Task: estimate the DFT-LDA result for Pb2SnTi3O9 (P4/mmm) (at 2 GPa).
Answer: volume 11.6 Å³ per atom

Task: estimate the MACE-MPA-0 (machine-learned potential) result for AuSbZr2O6 (P4/mmm) (remark: without LO-TO splitting).
Answer: highest zone-center phonon frequency 703 cm⁻¹

Task: estimate the DFT-LDA result for Pt2Al3 (P-3m1) (P = 4 GPa).
Answer: density of states within about 0.2 eV of the Fermi level 0.167 states/eV per atom

Q: What does GFN1-xTB (tight binding) give for bcc Nb (-1.5% biaxial strain parallel to (001))?
A: The energy relative to the unstrained cell is 3.309 meV/atom and the mean in-plane stress, positive in tension is -2.006 GPa.

Task: estimate the HSE06@PBE result for SnGe2SiO8 (P-1).
Answer: theoretical smallest direct gap 3.693 eV

Q: What does DFT (PBEsol) give for Hf3NbN4 (C2/m) (+1.2% biaxial strain parallel to (010))?
A: The density of states within about 0.2 eV of the Fermi level is 0.321 states/eV per atom, the energy relative to the unstrained cell is 5.288 meV/atom and the mean in-plane stress, positive in tension is 6.579 GPa.

Task: estimate the PET-MAD-S 1.6 (machine-learned potential) result for Ba2TiMoO6 (P4/mmm) (-2.4% uniaxial strain along [110]).
Answer: energy relative to the unstrained cell 6.459 meV/atom and uniaxial stress, positive in tension -6.703 GPa

Q: What does DFT (PBEsol) give for ordered Sn0.5Si0.5O2 (P-42_1m) (at the lattice parameters of SnGeO4)?
A: The elastic constant C13 is 108.5 GPa, the elastic constant C33 is 407.8 GPa, the elastic constant C44 is 96.49 GPa, the Poisson's ratio (Hill average) is 0.205, the longitudinal speed of sound in a polycrystal is 7.116 km/s and the transverse speed of sound in a polycrystal is 4.336 km/s.